Simulation summary

r²SCAN run on rhombohedral strontium arsenate (Sr₃(AsO₄)₂) (#166), (112̄0) surface plane finished: surface energy per unit area = 0.78 J m⁻²
r²SCAN run on monoclinic Mg₄ZnSe₅ (#4), (102̄) surface plane finished: surface energy per unit area = 0.48 J m⁻²
r²SCAN run on Rb2AgCrCl6 (P-3m1) finished: shear modulus G = 5 GPa, elastic modulus = 14 GPa
r2SCAN+rVV10 run on orthorhombic AlSbCl₈ (#63) finished: volume per atom = 27.4 Å³ per atom
HSE run on tetragonal Cu₄ZrSe₄ (#121) finished: magnetic moment per atom = 0.00 μB per atom
HSE run on HgPo (Fm-3m) finished: magnetic moment per atom = 0.00 μB per atom
r2SCAN+rVV10 run on monoclinic Ga₂Ge₂O₇ (#15) finished: mass per unit volume = 5.05 g/cm³, energy relative to the most stable decomposition products = 60 meV per atom, cohesive energy = 5.06 eV atom⁻¹
r²SCAN run on La2Al7 (P-3m1), (20-21) surface finished: surface energy per unit area = 0.91 J m⁻²
r²SCAN run on cubic WPd₁₂ (#204) finished: mass per unit volume = 12.03 g/cm³, energy relative to the most stable decomposition products = 69 meV per atom, cohesive energy = 4.40 eV atom⁻¹, total density of states (TDOS) at EF = 0.76 per eV per atom
Boltzmann equation in PET-MAD, on a structure that the potential relaxed and DFT didn't run on orthorhombic Sc₂TiO₅ (#36), temperature: 300 finished: mean phonon thermal conductivity κph at 300 K from the Peierls-Boltzmann equation with a learned interatomic potential = 6.70 W m-1 K-1, phonon thermal conductivity in the direction of highest conductivity at 300 K from Boltzmann transport calculations with an ML potential = 7.95 W m-1 K-1, κL along the lowest-κ direction at 300 K (MLIP, BTE) = 6.07 W m-1 K-1, κL anisotropy (max/min) at 300 K from the phonon BTE with an ML potential = 1.31, mean lattice contribution to the thermal conductivity at 300 K with all elements monoisotopic (Boltzmann equation, machine-learnt potential) = 6.70 W m-1 K-1, mean ratio of phonon linewidth to phonon frequency at 300 K from the Boltzmann equation with MLIP force constants = 2.78 %
r²SCAN run on orthorhombic ZnAl₂GeN₄ (#31), temperature: 300 finished: lattice thermal conductivity along [001] at 300 K obtained by solving the BTE with r2SCAN force constants = 75.27 W m-1 K-1
Boltzmann equation in r2SCAN+U, with Mg's mass set to 300 run on tetragonal MgFeGaO₄ (#91), temperature: 300, mass of: Mg, mass: 300.0 finished: average phonon linewidth-to-frequency ratio at 300 K from the r2SCAN+U Boltzmann transport equation with the mass of one element modified = 1.24 %, off-diagonal fraction of the phonon thermal conductivity at 300 K in an r2SCAN+U BTE calculation with the mass of one atomic species changed = 2.62 %, 4ph share of the total scattering rate of heat-carrying phonons at 300 K (r2SCAN+U phonon BTE, mass substitution on one element) = 4.2 %, phonon mean free path at 50% cumulative lattice thermal conductivity at 300 K (BTE, r2SCAN+U, one element's mass changed) = 376.8 nm